DFT results

Q: What does DFT-PBEsol give for the strontium molybdenum nitride SrMoN2 (space group P4/nmm) (at 20 GPa)?
A: The length of lattice vector a is 3.728 Å, the length of lattice vector c is 7.572 Å, the density is 6.676 g/cm3, the average distance from each atom to its closest neighbor is 2.016 Å and the Mo-site bond length averaged over the 5 nearest neighbours is 1.981 Å.